Calculated properties

pair of neutral H and Rh atoms in vacuum, most stable electronic state found, E = 0 for the dissociated atoms by scalar-relativistic MP2 (remark: not checked against measurements) -> pair interaction energy at an interatomic distance of 0.25 Å 590.9 eV, pair interaction energy at an interatomic distance of 0.3 Å 406.3 eV, pair interaction energy at an interatomic distance of 0.35 Å 286.4 eV, pair interaction energy at an interatomic distance of 0.4 Å 204.1 eV, pair interaction energy at an interatomic distance of 0.45 Å 146.5 eV, pair interaction energy at an interatomic distance of 0.5 Å 105.9 eV
pair of neutral Ar and Xe atoms in vacuum, most stable electronic state found, E = 0 for the dissociated atoms by scalar-relativistic r2SCAN (remark: this method missed its lab check on noble gases' repulsion below 80 eV) -> pair interaction energy at an interatomic distance of 3.25 Å 0.142 eV, pair interaction energy at an interatomic distance of 3.5 Å 0.046 eV, pair interaction energy at an interatomic distance of 3.75 Å 0.009 eV
an isolated pair of neutral Zr and Tc atoms, lowest electronic state found, relative to the separate atoms by scalar-relativistic PBE0 (remark: not checked against measurements) -> pair interaction energy at an interatomic distance of 0.3 Å 10325.4 eV, pair interaction energy at an interatomic distance of 0.35 Å 6996.1 eV, pair interaction energy at an interatomic distance of 0.4 Å 4981.4 eV, pair interaction energy at an interatomic distance of 0.45 Å 3496.5 eV, pair interaction energy at an interatomic distance of 0.5 Å 2508.4 eV, pair interaction energy at an interatomic distance of 0.6 Å 1402.7 eV
pair of neutral Cl and I atoms in vacuum, most stable electronic state found, E = 0 for the dissociated atoms by scalar-relativistic PBE0 (remark: not checked against measurements) -> pair interaction energy at an interatomic distance of 0.6 Å 958.2 eV, pair interaction energy at an interatomic distance of 0.7 Å 575.3 eV, pair interaction energy at an interatomic distance of 0.8 Å 363.6 eV, pair interaction energy at an interatomic distance of 0.9 Å 241.9 eV, pair interaction energy at an interatomic distance of 1 Å 163.7 eV, pair interaction energy at an interatomic distance of 1.1 Å 111.5 eV
an isolated pair of neutral Be and Re atoms, lowest electronic state found, relative to the separate atoms by scalar-relativistic r2SCAN (remark: not checked against measurements; lacks spin-orbit coupling, which matters here) -> pair interaction energy at an interatomic distance of 1.3 Å 8.728 eV, pair interaction energy at an interatomic distance of 1.4 Å 5.182 eV, pair interaction energy at an interatomic distance of 1.5 Å 2.772 eV, pair interaction energy at an interatomic distance of 1.6 Å 1.158 eV, pair interaction energy at an interatomic distance of 1.8 Å -0.466 eV, pair interaction energy at an interatomic distance of 2 Å -0.994 eV
pair of neutral Co and Ba atoms in vacuum, most stable electronic state found, E = 0 for the dissociated atoms by scalar-relativistic r2SCAN (remark: not checked against measurements; r2SCAN's free Co atom has a configuration that isn't the lowest in CCSD(T)) -> pair interaction energy at an interatomic distance of 1 Å 142.9 eV, pair interaction energy at an interatomic distance of 1.1 Å 85.92 eV, pair interaction energy at an interatomic distance of 1.2 Å 51.88 eV, pair interaction energy at an interatomic distance of 1.3 Å 31.02 eV, pair interaction energy at an interatomic distance of 1.4 Å 17.97 eV, pair interaction energy at an interatomic distance of 1.5 Å 9.777 eV
pair of neutral Mg and Cs atoms in vacuum, most stable electronic state found, E = 0 for the dissociated atoms by scalar-relativistic CCSD(T) (remark: not checked against measurements) -> pair interaction energy at an interatomic distance of 0.5 Å 1248.3 eV, pair interaction energy at an interatomic distance of 0.6 Å 745.7 eV, pair interaction energy at an interatomic distance of 0.7 Å 460.6 eV, pair interaction energy at an interatomic distance of 0.8 Å 287.5 eV, pair interaction energy at an interatomic distance of 0.9 Å 185.9 eV, pair interaction energy at an interatomic distance of 1 Å 125.9 eV
pair of neutral Sc and Ti atoms in vacuum, most stable electronic state found, E = 0 for the dissociated atoms by scalar-relativistic r2SCAN (remark: not checked against measurements) -> pair interaction energy at an interatomic distance of 0.2 Å 8853.9 eV, pair interaction energy at an interatomic distance of 0.25 Å 5567.3 eV, pair interaction energy at an interatomic distance of 0.3 Å 3649.1 eV, pair interaction energy at an interatomic distance of 0.35 Å 2469.9 eV, pair interaction energy at an interatomic distance of 0.4 Å 1720.4 eV, pair interaction energy at an interatomic distance of 0.45 Å 1238.4 eV
pair of neutral As and W atoms in vacuum, most stable electronic state found, E = 0 for the dissociated atoms by scalar-relativistic Hartree-Fock (remark: not checked against measurements) -> pair interaction energy at an interatomic distance of 0.8 Å 492.1 eV, pair interaction energy at an interatomic distance of 0.9 Å 303.5 eV
an isolated pair of neutral Ca and Cd atoms, lowest electronic state found, relative to the separate atoms by scalar-relativistic LDA (remark: not checked against measurements) -> pair interaction energy at an interatomic distance of 1.2 Å 61.80 eV, pair interaction energy at an interatomic distance of 1.3 Å 42.27 eV, pair interaction energy at an interatomic distance of 1.4 Å 29.21 eV, pair interaction energy at an interatomic distance of 1.5 Å 20.46 eV, pair interaction energy at an interatomic distance of 1.6 Å 14.57 eV, pair interaction energy at an interatomic distance of 1.8 Å 7.675 eV
pair of neutral B and Pd atoms in vacuum, most stable electronic state found, E = 0 for the dissociated atoms by scalar-relativistic PBE0 (remark: not checked against measurements) -> pair interaction energy at an interatomic distance of 0.4 Å 901.3 eV, pair interaction energy at an interatomic distance of 0.45 Å 652.9 eV, pair interaction energy at an interatomic distance of 0.5 Å 485.6 eV, pair interaction energy at an interatomic distance of 0.6 Å 281.6 eV, pair interaction energy at an interatomic distance of 0.7 Å 163.9 eV, pair interaction energy at an interatomic distance of 0.8 Å 92.19 eV
pair of neutral Ge and As atoms in vacuum, most stable electronic state found, E = 0 for the dissociated atoms by scalar-relativistic r2SCAN (remark: not checked against measurements) -> pair interaction energy at an interatomic distance of 2 Å -2.751 eV